{"formula": "Hf2MnNi9", "sg": "P4/mmm", "xc": "r2SCAN meta-GGA", "magnetisation [T]": 0.45, "spin polarisation at Fermi level [%]": -23}
{"formula": "CrSn2F6", "sg": "C2/c, no. 15", "xc": "r²SCAN+U+rVV10", "magnetisation [T]": 0.35}
{"formula": "Co13Ni16", "sg": "I-43m", "xc": "r2SCAN meta-GGA", "magnetisation [T]": 1.31, "spin polarisation at Fermi level [%]": -69}
{"formula": "AcPaMoO6", "sg": "Pc", "xc": "r2SCAN meta-GGA", "magnetisation [T]": 0.20}
{"formula": "AgPd3F9", "sg": "C2/c, no. 15", "xc": "r2SCAN meta-GGA", "magnetisation [T]": 0.021, "spin polarisation at Fermi level [%]": 47}
{"formula": "V3Fe5", "sg": "Im-3m, no. 229", "xc": "r2SCAN meta-GGA", "magnetisation [T]": 0.79, "spin polarisation at Fermi level [%]": 43}
{"formula": "La4ZnSi", "sg": "F-43m, no. 216", "xc": "r2SCAN meta-GGA", "magnetisation [T]": 0.081, "spin polarisation at Fermi level [%]": -7}
{"formula": "LaZrAu2Ga2", "sg": "P-6m2", "xc": "r2SCAN meta-GGA", "magnetisation [T]": 0.058, "spin polarisation at Fermi level [%]": 37}